Computed values

Ba2SrGa (space group P4/mmm, tetragonal), (110) surface plane, film 11.6 angstroms in thickness
functional: PBEsol
N(E) within ~0.2 eV of E_F: 1.094 states/eV per atom

Ru4PdSi5 (space group P4/mmm, tetragonal), (110) surface plane, film 4.1 angstroms in thickness
functional: HSE06
remark: doubtful
N(E) within ~0.2 eV of E_F: 0.341 states/eV per atom

Ba2MgAu6Al, thin film exposing the (11-20) face, ca. 10 Å thick, in the ordered crystal's own setting, outermost Au sites occupied by Ag
functional: PBEsol
N(E) within ~0.2 eV of E_F: 0.466 states/eV per atom

Ti4MnIr, (110) film, about 8 Å thick, with Cu for the outermost Ir
functional: PBEsol
N(E) within ~0.2 eV of E_F: 0.983 states/eV per atom

Mg2NiCu (space group Fm-3m, cubic)
functional: LDA
N(E) within ~0.2 eV of E_F: 0.403 states/eV per atom
⟨v_F⟩: 8.148 10⁵ m/s
shear modulus (VRH average): 43.64 GPa
isotropic Young's modulus in the Voigt–Reuss–Hill (VRH) scheme: 112.9 GPa
second-order elastic constant C11: 116.9 GPa
second-order elastic constant C12: 78.15 GPa

InAlSe2 (space group I4/mcm, tetragonal), (100) surface plane, film 12.2 angstroms in thickness
functional: PBEsol
remark: doubtful
N(E) within ~0.2 eV of E_F: 0.140 states/eV per atom

AgCuAu2Sn2 (space group Immm)
functional: rev-vdW-DF2
remark: doubtful: it relaxed to a cell whose proportions differ from the given one's by over 8%
N(E) within ~0.2 eV of E_F: 0.347 states/eV per atom

Zr2Co2Cu (space group P4/mbm, tetragonal)
functional: PBEsol
N(E) within ~0.2 eV of E_F: 1.019 states/eV per atom

NbW2Ge2Si4 (space group I4mm, tetragonal), (110) surface plane, film 6.9 angstroms in thickness
functional: BLYP
N(E) within ~0.2 eV of E_F: 0.687 states/eV per atom

HfPdZn2 (space group F-43m), (110) surface, 8.9 Å film
functional: MS-PBEl
N(E) within ~0.2 eV of E_F: 0.639 states/eV per atom

W2Mo (space group I4/mmm, tetragonal), (101) surface plane, film 11.9 angstroms in thickness
functional: r2SCAN
N(E) within ~0.2 eV of E_F: 0.712 states/eV per atom

Pt3CuAl6 (space group P3m1, trigonal), (11-20) surface plane, film 6.3 angstroms in thickness
functional: r2SCAN
remark: doubtful
N(E) within ~0.2 eV of E_F: 0.380 states/eV per atom

PdNb2S2Se4 (space group C2/m, monoclinic), isolated sheet, number of layers: 1
functional: r2SCAN+rVV10
N(E) within ~0.2 eV of E_F: 0.159 states/eV per atom

WRh3Al2, thin film exposing the (101) face, ~11 Å thick ({301} of the parent tetragonal lattice)
functional: r2SCAN
N(E) within ~0.2 eV of E_F: 0.436 states/eV per atom

MgFeRhPt (space group F-43m, cubic), (110) surface plane, film 8.6 angstroms in thickness
functional: HSE06
N(E) within ~0.2 eV of E_F: 0.308 states/eV per atom
spin polarization near E_F: -44.82 %
maximum site-projected spin moment: 3.702 Bohr magnetons

CaZn3Ga (space group I4mm, tetragonal), (100) surface plane, film 4.2 angstroms in thickness
functional: r2SCAN+rVV10
N(E) within ~0.2 eV of E_F: 0.583 states/eV per atom

Sc2CuS, thin film exposing the (110) face, ca. 10 Å thick, in the ordered crystal's own setting, outermost Sc sites occupied by Al
functional: HSE06
N(E) within ~0.2 eV of E_F: 0.450 states/eV per atom

Zr4InSiC2 (space group P-6m2), (11-20) surface, 5.0 Å film
functional: HSE06
N(E) within ~0.2 eV of E_F: 0.502 states/eV per atom

AuSn2Sb (space group R3m, rhombohedral), (11-20) surface plane, film 6.2 angstroms in thickness
functional: PBEsol+D3(BJ)
remark: doubtful
N(E) within ~0.2 eV of E_F: 0.406 states/eV per atom

ZrGaSe (space group P4/nmm), (100) surface, 3.7 Å film
functional: LDA
N(E) within ~0.2 eV of E_F: 0.519 states/eV per atom

WRu3 (space group I4/mmm, tetragonal), (100) surface plane, film 3.8 angstroms in thickness
functional: AM05
N(E) within ~0.2 eV of E_F: 1.643 states/eV per atom

V4WRu, thin film exposing the (110) face, thickness: approx. 8 Å
functional: PBEsol
N(E) within ~0.2 eV of E_F: 1.019 states/eV per atom

YNbSi (space group I4/mmm, tetragonal)
functional: LDA
N(E) within ~0.2 eV of E_F: 1.143 states/eV per atom

dihafnium sulfide (space group P-3m1, trigonal)
functional: r2SCAN
N(E) within ~0.2 eV of E_F: 0.252 states/eV per atom
⟨v_F⟩: 5.350 10⁵ m/s